DFT results

Sr6Y2ZrN6 (P-31m), spin-orbit: if heavy | r²SCAN | ρ<sub>ph</sub>(300 K) along the most conductive axis: 23.22 uOhm cm | ratio of the largest to the smallest principal resistivity: 18.23 | Ziman resistivity ρ<sub>e</sub>-ph at T = 77 K (r²SCAN plus SOC correction, if any): 5.47 uOhm cm | r2SCAN phonon-limited temperature coefficient of resistivity α at 300 K with any correction for spin-orbit coupling: 0.376 % per K | Drude momentum relaxation time of electrons at 300 K in r2SCAN, with any spin-orbit coupling correction included: 25.3 fs | r²SCAN intraband plasma frequency with spin-orbit coupling correction, if any: 2.39 eV
CaRhIn<sub>4</sub> (Pmma) | r²SCAN | ρ<sub>ph</sub>(300 K) along the most conductive axis: 12.39 uOhm cm
Mg2HfIr2Ag (P4/mmm) | GGA-PBEsol | ρ<sub>ph</sub>(300 K) along the most conductive axis: 4.97 uOhm cm | ratio of the largest to the smallest principal resistivity: 2.99 | phonon-limited electrical resistivity at 77 K from the Ziman formula: 1.66 uOhm cm | temperature coefficient of the phonon-limited resistivity at 300 K: 0.355 % per K | Drude relaxation time at 300 K: 23.9 fs | plasma frequency (PBEsol): 4.79 eV
Mg<sub>2</sub>AgIn (P4/mmm), spin-orbit: if heavy | r²SCAN | ρ<sub>ph</sub>(300 K) along the most conductive axis: 7.87 uOhm cm | ratio of the largest to the smallest principal resistivity: 1.19 | Ziman resistivity ρ<sub>e</sub>-ph at T = 77 K (r²SCAN plus SOC correction, if any): 1.78 uOhm cm | r2SCAN phonon-limited temperature coefficient of resistivity α at 300 K with any correction for spin-orbit coupling: 0.345 % per K | Drude momentum relaxation time of electrons at 300 K in r2SCAN, with any spin-orbit coupling correction included: 9.2 fs | r²SCAN intraband plasma frequency with spin-orbit coupling correction, if any: 8.01 eV